[DFT-HSE06] theta-Al2O3, V_O–Mg_Al, charge 0, spin 1/2, on the O site with 3 Al at a mean 1.83 Å and the Al site with 6 O at a mean 1.93 Å, about C1 symmetry, nucleus: O with 3 Al at 1.74 to 1.89 Å, 1.74 Å from the atom with the most spin, the higher in isotropic coupling's size of 2 such (remark: this charge is never the stable one): integrated p spin density inside the atomic PAW sphere = 0.029 electrons